DFT results

half-Heusler HfNiSn in F4̄3m, pressurized to 12 GPa / DFT-PBEsol (remark: without LO-TO splitting) / top zone-centre optical mode 261 cm^-1